DFT results

[rev-vdW-DF2//r2SCAN+rVV10] AlMe3 adsorbed on GaN(0001), with three Cl for every four top Ga atoms, coverage 0.95 per nm², intact (remark: not checked against measurements; the slab has an unscreened polarization field; counts from the monomer, though the vapour can be largely dimers; at best metastable, as a reacted form is lower in r2SCAN+rVV10; a bond of the surface opens): E_ads (negative for stable adsorption) = -0.66 eV
[r²SCAN] Ru self-diffusion along the (101̄1)[12̄10] STGB in hcp Ru (remark: this method missed its lab check; may depend on the cell's width): change in diffusion activation energy from bulk to boundary (direction of lowest activation energy) = -1.80 eV
[r2SCAN+rVV10] amorphous Si3N4 with 4.3 NH2 and 4.3 NH per nm², etch step (*N)3Si(NH2) + HF(g) → (*N)2SiF(NH2) + *NH (HF breaking the Si-N back bond, with a neighbouring group of the surface as the proton's relay), at the Si that starts bonded to N at 1.73, N at 1.73, N at 1.79 and N at 1.79 Å, whose 1.79 Å bond breaks, 1.16 nm² cell (remark: one patch of a glass that a learned potential made; one site of one small amorphous model; the surface is metastable, as it has a lower form): E_HOMO (slab, before reaction, vs. vacuum) = -4.52 eV, slab conduction band minimum (CBM) including surface states, relative to vacuum, before reaction = -0.78 eV
[RPBE] single Cu atom adsorbed on the Ti(0001) surface at a biaxial tensile strain of 3% (remark: not checked against measurements): lowest hopping diffusion barrier = 0.035 eV
[harmonic transition-state theory on optB88-vdW//rev-vdW-DF2] reaction SiHOC(CH3)(CHC(CH3)(O))* → SiOC(CH3)(CHC(CH3)(O))* + H* on Ni/Si-terminated NiSi(010) (axes b < a < c) (remark: the same calculation in rev-vdW-DF2 missed its lab check on barriers): log10 of the forward rate coefficient in s⁻¹ at 200 °C = 9.0, log10 of the forward rate coefficient in s⁻¹ at 300 °C = 9.8, log10 of the forward rate coefficient in s⁻¹ at 400 °C = 10.3, 300 °C reverse rate constant per site at unit coverages, log10(k/s⁻¹) = 7.6
[r2SCAN ΔSCF on r2SCAN+rVV10 geometries] clean (110) surface of molybdenum, N atom (bonded to N and O, and to 2 Mo of the surface) of intact adsorbed N2O, coverage 0.89 × 10¹⁴ cm⁻² (remark: not checked against measurements; at best metastable, as a reacted form is lower): core-level N 1s binding-energy shift (relative to N bonded to N and O in gaseous N2O, after adding the adsorbate-free surface's work function) = -8.14 eV, initial-state part of the N 1s shift (relative to N bonded to N and O in gaseous N2O, after adding the adsorbate-free surface's work function) = -2.44 eV, final-state (screening) part of the N 1s shift (relative to N bonded to N and O in gaseous N2O, after adding the adsorbate-free surface's work function) = -5.70 eV
[DFT-LDA] anatase-type TiO₂ with Ti-site co-doping by 1 Al and 1 Ta per 8 formula units, lowest-energy configuration in the search, zero-stress geometry, symmetry P4̄2m, a ≤ b along the parent anatase axes, single-domain crystal at constant strain, 0 K (remark: the same calculation in r2SCAN+rVV10 missed its lab check): average static dielectric constant = 34.6, a-axis static dielectric constant = 40.6, b-axis static dielectric constant = 40.6, static dielectric tensor component εcc = 22.8
[LAK] rock-salt scandium monoselenide (space group Fm3̄m, No. 225), r2SCAN-optimized geometry (remark: the lattice has imaginary phonons at 295 K in one or more functionals): ρ₀λ product (constant mean free path approximation) = 9.59 ×10⁻¹⁶ Ω m²
[r2SCAN + a Boltzmann size-effect model] tantalum monoboride (TaB) (space group Cmcm, No. 63), monocrystalline with (110) top facet, current flow along [001], zero surface specularity (remark: not checked against measurements; its bulk resistivity comes from a calculation that missed its lab check): resistivity of a 5 nm wide square wire at 295 K = 33.7 micro-ohm cm, resistivity of a 10 nm wide square wire at 295 K = 20.9 micro-ohm cm, resistivity of a 20 nm wide square wire at 295 K = 14.2 micro-ohm cm
[rev-vdW-DF2//r2SCAN+rVV10] 4H-SiC(0001̄) that is otherwise covered with H, reaction N2(g) → N2* (addition to dangling bonds; one N atom bonds to each site) at two neighbouring top atoms (bare C and bare C), surface supercell of 0.98 nm² (remark: not checked against measurements): adsorption energy before reaction (negative if bound) = -0.11 eV, ΔE_rxn from the separated reactants to the product = -0.28 eV
[LAK on r2SCAN geometries] amorphous In-Ga-Zn oxide (In:Ga:Zn = 1:3:6), O atom (bonded to 1 Ga and 3 Zn; to 1 Ga and 4 Zn without the defect; 2.71 Å from the defect) at interstitial H (charge -1; as H on metal; nearest metals Zn at 1.6 Å, Zn at 1.7 Å, Ga at 2.3 Å, Zn at 2.9 Å and Zn at 3.0 Å) (remark: such values missed their lab check; a learned potential made the glass; usually not the lowest form at this charge): electric quadrupole coupling constant C_Q of the O-17 nucleus = -3.24 MHz
[r2SCAN + dilute-defect thermodynamics] ScAl (space group Pm-3m), interstitial Al, Al-Al dumbbell on Al's site, oriented about ⟨1-10⟩ (remark: not checked against measurements): apparent defect formation energy at 300 °C, stoichiometric composition = 3.30 eV, apparent defect formation energy at 300 °C, 0.2 at.% excess Al = 2.73 eV, apparent defect formation energy at 300 °C, 0.2 at.% excess Sc = 3.70 eV
[r²SCAN] an N vacancy near the interface of Al2O3 on GaN(0001), 1.5 Å into the GaN from interface 1, the Ga face, (0001), of GaN against Al2O3, at a site bonded to 4 Ga (remark: one site in one model; not converged with the cell's size; the same calculation in HSE06 missed its lab check): spacing of the (q/q−1) and (q+1/q) charge transition levels, U_eff = ε(q/q−1) − ε(q+1/q), at q = -1 = 1.25 eV, spacing of the (q/q−1) and (q+1/q) charge transition levels, U_eff = ε(q/q−1) − ε(q+1/q), at q = -2 = 0.10 eV
[r²SCAN] monoclinic ZrO2 (space group P21/c), Fe on Zr's site: nearest-neighbour Fe–O distance, charge state +2 = 1.78 Å, distance of the Fe atom from the lattice site, charge +2 = 0.30 Å
[ωB97X-D3(BJ)] pre-reaction complex of the gas-phase protolysis AlCl₃ + CH₃CH(CH₃)OH → Al(CH₃CH(CH₃)O)Cl₂ + HCl, multiplicity: singlet: S − ΣS(free reactants) at 298 K, 1 bar = -159.3 J/(mol K), overall charge on the first reactant's atoms by Hirshfeld (stockholder) partitioning = -0.34 e
[ωB97M-V//ωB97X-D3(BJ)] process ScI₂(OH)(g) + e⁻ → ScI(OH)(g) + I⁺(g) + 2e⁻ (remark: not checked against measurements; includes a large, rough spin-orbit shift): 0 K thermochemical threshold energy = 13.94 eV
[HSE] diamond cubic elemental silicon, Ruᵢ, charge 0, spin 1, about Td symmetry, nucleus: Si with 4 Si at 2.35 to 2.36 Å, 4.52 Å from the atom with the most spin, mean of 12 alike (remark: the isotropic part lacks core polarization): smallest-magnitude principal value of the ²⁹Si hyperfine tensor = -8.92 MHz, intermediate-magnitude principal value of the ²⁹Si hyperfine tensor = -9.21 MHz, ²⁹Si principal hyperfine coupling constant of largest magnitude = -11.7 MHz
[r²SCAN] ZrO₂:(Al,Ta) in the polar Pca2₁ phase, on 3.12% and 3.12% of cation sites respectively, mechanically free, single SQS configuration Zr₃₀AlTaO₆₄, uniform polarization flip, spacer layers turn polar and polar layers turn into spacers (remark: the same calculation in r2SCAN+rVV10 missed its lab check; another path to the same state is lower; real films switch at far lower fields): forward intrinsic coercive field (maximum-slope estimate from the switching path) = 9.5 MV/cm, intrinsic Ec from the steepest slope of the path (backward) = 9.7 MV/cm
[r2SCAN+rVV10] non-crystalline Nb₂O₅, reaction Nb-O + H2O → Nb-OH + H-O of one molecule with one Nb-O bond, prior to exposure to the molecule, single site chosen for low TS energy: bond length 1.88 Å, attacked Nb bound to 5 O, leaving O bound to 2 Nb at 99° to the bond (remark: a learned potential made the glass): QTAIM charge of the attacked Nb center = 2.70 e, Bader charge of the leaving oxygen = -1.07 e
[CCSD(T)//ωB97X-D3(BJ)] electron-impact fragmentation of WH₂F₄ gas into the cation WHF₄⁺ and the atomic anion H⁻ (remark: not checked against measurements): 0 K thermochemical threshold energy = 10.34 eV
[HSE06-D3(BJ)//r2SCAN+rVV10] α-cristobalite SiO2(101) with 4.9 single silanols per nm², reaction O-TaCl4* + H → O-TaCl3* + HCl (ligand's removal by a hydrogen atom; following O-H* + TaCl5 → O-TaCl4* + HCl; the grafted Ta is bonded to one O and one OH of the surface), 1.63 nm² cell (remark: not checked against measurements; no other adsorption site was searched): reactant adsorption energy (negative if bound) = -0.03 eV
[r2SCAN+rVV10] samarium-doped HfO₂ in the polar Pca2_1 phase, Sm on 12.5% of cation sites with compensating V_O on 3.12% of O sites, mechanically free, single Hf₂₈Sm₄O₆₂ SQS, monodomain, long axis as 1, polarization as 3, sign of P taken from the fluorite reference (remark: not checked against measurements): elastic stiffness constant C44 = 80 GPa, elastic stiffness constant C55 = 58 GPa, elastic stiffness constant C66 = 104 GPa
[rev-vdW-DF2] RhCl(CO)₂* → Rh(CO)₂* + Cl* on Rh(111) already carrying 7.9 × 10¹⁴ CO/cm², A = 1.01 nm² (remark: this method missed its lab check on clean surfaces' barriers; an adsorbed state may be short-lived; the barrier may be too high, as the path starts above the reactants' lowest state; the layer rearranges into a higher form than its reference, and a lower one may exist): forward activation barrier from the adsorbed reactant = 0.49 eV
[r²SCAN] ZnS (space group F-43m), (111) surface, 18.7 Å slab, with a stepped cut in a cell of 7.63 × 7.63 Å at 60° (remark: may depend on the slab's thickness; may be a surface state): depth of the highest filled level below the vacuum level (the lower of its 2 distinct values) = 5.52 eV, depth of the highest filled level below the vacuum level (the higher of its 2 distinct values) = 5.72 eV